Calculated properties

At the vdW-DF-cx level, V2Pd [P4/nmm] (at 2 GPa) shows an electronic DOS in a window of about ±0.2 eV centered on the Fermi energy of 0.915 states/eV per atom.
According to GGA-PBEsol, NbRu₂Pt [P4/mmm, tetragonal] (+1.12% [100]/[001] shear strain) has an electronic DOS in a window of about ±0.2 eV centered on the Fermi energy of 0.765 states/eV per atom, a Fermi velocity averaged over the Fermi surface of 4.623 10⁵ m/s, an energy difference ΔE with respect to the unstrained lattice of 1.309 meV/atom and a shear stress σs of 2.569 GPa.
At the revTPSS level, Rh₂Cu₃Al₃ [P-62m, hexagonal] shows an electronic DOS in a window of about ±0.2 eV centered on the Fermi energy of 0.290 states/eV per atom.
According to r2SCAN+D3(BJ), LiAgCu [P3m1, trigonal] (lattice fixed to that of PdAgCu) has an electronic DOS in a window of about ±0.2 eV centered on the Fermi energy of 0.272 states/eV per atom, a Fermi velocity averaged over the Fermi surface of 10.81 10⁵ m/s, a direction-averaged Drude plasma frequency of 7.798 eV, a basal-plane Drude plasma energy ħω_p of 8.637 eV, a free-carrier plasma energy in the c direction of 5.762 eV and a ⟨ρλ⟩ (orientational average) of 9.008 10⁻¹⁶ Ω m².
At the WC level, RuRh₃Ga₄ [P4/mmm, tetragonal] shows an electronic DOS in a window of about ±0.2 eV centered on the Fermi energy of 0.261 states/eV per atom.
At the r²SCAN level, Ni₆Ge₂Si [P-62m, hexagonal] (under biaxial strain of -1% in the (0001) plane) shows an electronic DOS in a window of about ±0.2 eV centered on the Fermi energy of 0.281 states/eV per atom.
At the HSE level, ScZn₂ [P-62m, hexagonal] shows an electronic DOS in a window of about ±0.2 eV centered on the Fermi energy of 0.324 states/eV per atom.
According to r2SCAN+rVV10, HfZrSe₂Te₂ [C2/m, monoclinic] (-2.4% biaxial (100) strain at constant perpendicular cell length) has an electronic DOS in a window of about ±0.2 eV centered on the Fermi energy of 0.141 states/eV per atom, an energy difference ΔE with respect to the unstrained lattice of 11.88 meV/atom and an average in-plane normal stress (+ tensile, − compressive) of -2.854 GPa.
At the SCAN level, ScPdZn [Cmcm, orthorhombic] shows an electronic DOS in a window of about ±0.2 eV centered on the Fermi energy of 0.522 states/eV per atom.
According to DFT-LDA, Cu₂VTeS₃ [Cm, monoclinic] (+1.5% biaxial (001) strain at constant perpendicular cell length) has an electronic DOS in a window of about ±0.2 eV centered on the Fermi energy of 0.557 states/eV per atom.
At the DFT-LDA level, Zr2C [P42/mnm] shows an electronic DOS in a window of about ±0.2 eV centered on the Fermi energy of 0.724 states/eV per atom.
According to OFR2, AuAs [Imma] (on the lattice of AuP) has an electronic DOS in a window of about ±0.2 eV centered on the Fermi energy of 0.012 states/eV per atom.
According to rVV10, SnTi₂Se₆ [C2/m, monoclinic] has an electronic DOS in a window of about ±0.2 eV centered on the Fermi energy of 0.270 states/eV per atom.
According to r²SCAN, Sc₂ZrMg [Pmm2, orthorhombic] has an electronic DOS in a window of about ±0.2 eV centered on the Fermi energy of 1.345 states/eV per atom, a Fermi velocity averaged over the Fermi surface of 1.965 10⁵ m/s, a direction-averaged Drude plasma frequency of 2.677 eV and a ⟨ρλ⟩ (orientational average) of 15.44 10⁻¹⁶ Ω m².
At the WC level, TiAl3-type TaPd₃ (under biaxial strain of +1.5% in the (001) plane) shows an electronic DOS in a window of about ±0.2 eV centered on the Fermi energy of 0.377 states/eV per atom, a Fermi velocity averaged over the Fermi surface of 5.126 10⁵ m/s, an energy difference ΔE with respect to the unstrained lattice of 6.808 meV/atom and an average in-plane normal stress (+ tensile, − compressive) of 4.631 GPa.
At the DFT-LDA level, VPbO2 [R-3m] (+1% uniaxial strain along [11-20]) shows an electronic DOS in a window of about ±0.2 eV centered on the Fermi energy of 0.949 states/eV per atom, a Fermi velocity averaged over the Fermi surface of 2.223 10⁵ m/s, a spin polarization around the Fermi energy of 89.79 % and a maximum local spin moment of 1.668 Bohr magnetons.
According to r²SCAN, A15 V3Ir [Pm-3n] (+3.6% biaxial strain in the (111) plane, other dimensions held) has an electronic DOS in a window of about ±0.2 eV centered on the Fermi energy of 0.549 states/eV per atom, an energy difference ΔE with respect to the unstrained lattice of 58.10 meV/atom and an average in-plane normal stress (+ tensile, − compressive) of 17.67 GPa.
According to GGA-PBEsol, NbWAlCu [Pmm2, orthorhombic] (lattice fixed to that of NbWIrCu) has an electronic DOS in a window of about ±0.2 eV centered on the Fermi energy of 0.695 states/eV per atom, a Fermi velocity averaged over the Fermi surface of 3.015 10⁵ m/s, a direction-averaged Drude plasma frequency of 4.221 eV and a ⟨ρλ⟩ (orientational average) of 11.39 10⁻¹⁶ Ω m².
According to WC, Co₂AgAl [P3m1, trigonal] (under uniaxial strain of +2% in the [1-100] direction) has an electronic DOS in a window of about ±0.2 eV centered on the Fermi energy of 0.793 states/eV per atom, a Fermi velocity averaged over the Fermi surface of 2.950 10⁵ m/s, a spin polarization around the Fermi energy of -47.96 % and a maximum local spin moment of 1.842 Bohr magnetons.
At the HSE level, VTaP₂ [Imm2, orthorhombic] shows an electronic DOS in a window of about ±0.2 eV centered on the Fermi energy of 0.146 states/eV per atom.
According to r2SCAN+SOC, SrAg₂PbGe [Imm2, orthorhombic] has an electronic DOS in a window of about ±0.2 eV centered on the Fermi energy of 0.299 states/eV per atom.
At the GGA-PBEsol level, AlBAsSb [Pmm2, orthorhombic] (+1% biaxial (001) strain at constant perpendicular cell length) shows an electronic DOS in a window of about ±0.2 eV centered on the Fermi energy of 0.072 states/eV per atom, an energy difference ΔE with respect to the unstrained lattice of 2.203 meV/atom and an average in-plane normal stress (+ tensile, − compressive) of 1.718 GPa.
At the HSE level, ZrVC [Cmmm, orthorhombic] (lattice fixed to that of TiVC) shows an electronic DOS in a window of about ±0.2 eV centered on the Fermi energy of 0.342 states/eV per atom.
At the BLYP level, TiRh₂ [Cmmm, orthorhombic] (under biaxial strain of +0.5% in the (001) plane) shows an electronic DOS in a window of about ±0.2 eV centered on the Fermi energy of 0.756 states/eV per atom, an energy difference ΔE with respect to the unstrained lattice of 0.623 meV/atom and an average in-plane normal stress (+ tensile, − compressive) of 1.201 GPa.
At the r2SCAN+D3(BJ)-ATM level, Cu₃Sn₄ [C2/m, monoclinic] (+2.25% [100]/[010] shear strain) shows an electronic DOS in a window of about ±0.2 eV centered on the Fermi energy of 0.337 states/eV per atom, an energy difference ΔE with respect to the unstrained lattice of 1.102 meV/atom and a shear stress σs of 0.772 GPa.
According to r2SCAN+D3(BJ), LaCu₂Zn₂ [I4/mmm, tetragonal] (+3% biaxial (110) strain at constant perpendicular cell length) has an electronic DOS in a window of about ±0.2 eV centered on the Fermi energy of 0.641 states/eV per atom, an energy difference ΔE with respect to the unstrained lattice of 16.79 meV/atom and an average in-plane normal stress (+ tensile, − compressive) of 4.691 GPa.
At the WC level, HP-LaPdSn (uniaxial strain ∥ [11-20]: +4.5%, transverse dimensions constant) shows an electronic DOS in a window of about ±0.2 eV centered on the Fermi energy of 0.317 states/eV per atom.
According to GGA-PBEsol, TiNbSi₂As₂ [P4mm, tetragonal] has an electronic DOS in a window of about ±0.2 eV centered on the Fermi energy of 0.304 states/eV per atom, a G_VRH of 111.7 GPa, a Young's modulus (Voigt–Reuss–Hill average) of 269.2 GPa, an elastic stiffness constant C11 of 279.4 GPa, an elastic stiffness constant C12 of 94.15 GPa and an elastic stiffness constant C13 of 77.38 GPa.
At the DFT-LDA level, Ti3MoN4 [P-6m2] shows an electronic DOS in a window of about ±0.2 eV centered on the Fermi energy of 0.666 states/eV per atom.
According to r²SCAN, Y₃Ag₂In [P4/mmm, tetragonal] has an electronic DOS in a window of about ±0.2 eV centered on the Fermi energy of 0.663 states/eV per atom, a direction-averaged Drude plasma frequency of 3.757 eV, a basal-plane Drude plasma energy ħω_p of 3.915 eV, a free-carrier plasma energy in the c direction of 3.421 eV, a ⟨ρλ⟩ (orientational average) of 16.29 10⁻¹⁶ Ω m² and a ρ0λ within the basal plane of 15.35 10⁻¹⁶ Ω m².
At the DFT-LDA level, BaPt₃ [R-3m, rhombohedral] (remark: doubtful) shows an electronic DOS in a window of about ±0.2 eV centered on the Fermi energy of 0.563 states/eV per atom and a Fermi velocity averaged over the Fermi surface of 5.604 10⁵ m/s.
At the GFN1-xTB (tight binding) level, TiPt₂S₂Se₄ [P3m1, trigonal] (under an applied pressure of 1 GPa) (remark: doubtful: it relaxed to a cell whose proportions differ from the given one's by over 8%) shows an electronic DOS in a window of about ±0.2 eV centered on the Fermi energy of 1.095 states/eV per atom.